Computed values

When an O atom (neighbours Ga at 1.80 Å (which has 4 O), Ga at 1.83 Å (4 O); 2.9 Å from the defect) at an O vacancy holding two H (charge 0; as two H on metals; the missing O was bonded to 3 Ga; nearest metals Ga at 1.7 Å, Ga at 2.1 Å, Ga at 2.9 Å, Ga at 3.2 Å and Ga at 3.5 Å) in Ga2O3 in the amorphous state is calculated with r²SCAN ΔSCF (remark: not checked against measurements; a learned potential made the glass), the core-level O 1s binding-energy shift (relative to its element's mean in the defect-free film) is -0.90 eV.
When a C atom (bonded to 3 H and N; one of 2 alike) of intact adsorbed HNMe2 on hydroxylated (-111) surface of monoclinic ZrO2 with 4.5 bridging OH groups per nm² (coverage 0.75 per nm²) is calculated with r²SCAN+rVV10, the shortest bond length C-H is 1.09 Å, the longest bond length C-H is 1.10 Å, the bond length C-N is 1.47 Å and the height above the adsorbate-free surface's top heavy atom is 1.5 Å.
We ran DFT (r2SCAN) on a Zn atom (bonded to 5 O; 3.09 Å from the defect) at an O vacancy with one H 2.1 Å away (charge -1; as H on metal; the missing O was bonded to 3 In and 1 Zn; the metals nearest to the vacant site are Zn at 1.7 Å, In at 1.7 Å, In at 2.1 Å, In at 2.6 Å and Zn at 3.6 Å) in amorphous oxide with a metal composition of In:Ga:Zn = 2:1:2 (remark: not checked against measurements; a learned potential made the glass; it may ionize in a larger cell; metals trap two of the electrons, and in HSE06 such forms are almost never as stable as charge +1; without the cell's charged background, about 0.2 eV higher per unit of positive charge; with the core hole its sign may differ) and found that its initial-state Zn 1s binding-energy shift (relative to its element's mean in the defect-free film) is -0.25 eV and its initial-state Zn 1s binding-energy shift (relative to the same atom without the defect) is -0.14 eV.
We ran ωB97M-V/C-PCM//B3LYP-D4 on the oxidative attack of H2O2 on the Si–Ge bond of the Si(GeH3)(OH)2–GeH3 cluster model of SiGe in water (no further explicit waters, etchant at 1 mol/L, one-step oxidation) (remark: this method missed its lab check) and found that its Gibbs energy of the reactant complex relative to the separated reactants (25 °C) is 24.5 kJ/mol, its Gibbs energy of the transition state relative to the separated reactants (Si-O forms, Ge-O forms, Si-Ge breaks, O-O breaks and H transfer, 25 °C) is 134.3 kJ/mol and its Gibbs energy of the product complex relative to the separated reactants (25 °C) is -454.6 kJ/mol.